1. Fe1 Rh4 Ti3 [C2/m, No. 12]: r²SCAN plasma frequency 3.25 eV, rms Fermi velocity 3.07 ×10⁵ m/s, resistivity times mean free path 17.4 ×10⁻¹⁶ Ω m², lowest plasma frequency 2.68 eV, highest plasma frequency 4.00 eV, resistivity times mean free path along best axis 12.0 ×10⁻¹⁶ Ω m²
2. F12 Rb6 Sn1 [R$\bar{3}$, No. 148]: r²SCAN electrons per atom (filled shells, F 2p) 5.7, band centre from the Fermi level (filled shells, F 2p) -2.37 eV
3. Ba2 Cu2 Ga1 [R$\bar{3}$m, No. 166]: r²SCAN+rVV10 absorption of a small sphere in water (400 to 700 nm) 32 μm²/μm³, absorption of a small sphere in water (700 to 1350 nm) 8.0 μm²/μm³
4. Ca2 F6 Zn1 [P2$_1$/c, No. 14]: r²SCAN electron mass (at 14° from c) 0.57 m_e, electron mass (at 14° from the normal to the bc plane) 0.59 m_e, electron mass (along b) 0.61 m_e
5. Ge1 In1 Pd6 Sr2 [C2/m, No. 12]: r²SCAN field gradient Vzz (Sr) 1.10 ×10²¹ V/m², field gradient's asymmetry (Sr) 0.13, quadrupole coupling size (Sr) 8.09 MHz, highest NQR line (Sr) 1.35 MHz, field gradient Vzz (In) -25.2 ×10²¹ V/m², field gradient's asymmetry (In) 0.07
6. Ag1 Ba3 Bi1 O6 [R$\bar{3}$c, No. 167]: r²SCAN electrons per atom (filled shells, Ag 4d) 9.9, band centre from the valence band top (filled shells, Ag 4d) -2.00 eV, electrons per atom (filled shells, Ba 5p) 5.9, band centre from the valence band top (filled shells, Ba 5p) -11.09 eV, electrons per atom (filled shells, Bi 6s) 1.0, band centre from the valence band top (filled shells, Bi 6s) -8.54 eV
7. Rb$_2$Mg(SeO$_4$)$_2$·6H$_2$O [P2$_1$/c, No. 14]: r²SCAN field gradient Vzz (Rb) 2.05 ×10²¹ V/m², field gradient's asymmetry (Rb) 0.75, quadrupole coupling size (Rb) 6.63 MHz, highest NQR line (Rb) 3.62 MHz, field gradient Vzz (Mg) -0.99 ×10²¹ V/m², field gradient's asymmetry (Mg) 0.37
8. Ir1 P1 Te1 [Pbca, No. 61]: r²SCAN mean Bader charge (Ir) -0.22 e, mean Bader charge (P) 0.00 e, mean Bader charge (Te) 0.21 e
9. C$_6$H$_8$FeN$_8$O$_2$S$_2$ [C2/c, No. 15]: r²SCAN+rVV10 elastic constant (C11) 50.8 GPa, elastic constant (C12) 25.4 GPa, elastic constant (C13) 14.8 GPa, elastic constant (C22) 26.5 GPa, elastic constant (C23) 16.3 GPa, elastic constant (C33) 29.3 GPa
10. In4 Pd3 Pt2 [C2/m, No. 12]: r²SCAN plasma frequency 6.31 eV, rms Fermi velocity 9.97 ×10⁵ m/s, resistivity times mean free path 12.7 ×10⁻¹⁶ Ω m², lowest plasma frequency 5.32 eV, highest plasma frequency 7.72 eV, resistivity times mean free path along best axis 8.70 ×10⁻¹⁶ Ω m²
11. Ga4 La1 Sr2 [Immm, No. 71]: r²SCAN mean Bader charge (Sr) 1.30 e, mean Bader charge (La) 1.48 e, mean Bader charge (Ga) -1.02 e
12. Cl12 K3 Rb1 Zn4 [R32, No. 155]: r²SCAN+rVV10 electrons per atom (filled shells, Cl 3p) 5.7, band centre from the valence band top (filled shells, Cl 3p) -0.92 eV